DFT results

At the r²SCAN+rVV10 level, Sb–Te–Se glass (55 at.% Sb, 35 at.% Te and 10 at.% Se) (remark: a learned potential made the glass; its conductivities tend to be high) shows a Cahill–Pohl κ_min at room temperature of 0.25 W/m·K, a Cahill–Pohl κ_min(T → ∞) of 0.26 W/m·K, a longitudinal acoustic velocity of 2.31 km/s and a shear wave velocity of 1.25 km/s.
According to r²SCAN+rVV10, AlYSiOx glass (Al:Y:Si = 45:30:25) (remark: a learned potential made the glass) has a Cahill–Pohl κ_min at room temperature of 1.1 W/m·K, a Cahill–Pohl κ_min(T → ∞) of 1.3 W/m·K, a longitudinal acoustic velocity of 6.24 km/s and a shear wave velocity of 3.37 km/s.